formula  symmetry  system  method  remark  result  experimental value
Mg₆SeS₅  P31m, trigonal  -  PET-MAD-S 1.6 (machine-learned potential)  -  transverse sound velocity v_t of the polycrystalline aggregate 2.907 km s⁻¹; θ_D from elastic constants 340.5 K  -
YAP (yttrium orthoaluminate)  -  -  revPBE  doubtful: it includes the strain energy of another functional's geometry  formation enthalpy -3.14 eV per atom  formation enthalpy -1813.4 kJ/mol (perovskite, 298 K)
PtNiGeSi (010)  Pmc2₁, orthorhombic  17.7 Å thick layer  PBEsol  -  mean nearest-neighbor separation 2.338 Å; vertical distance between the film's topmost and bottommost nuclei 16.16 Å; shortest interatomic contact 2.292 Å  -
GST124  R3m, rhombohedral  2D sheet, 1 monolayer  LDA  -  cleaving energy 0.33 J m⁻²  -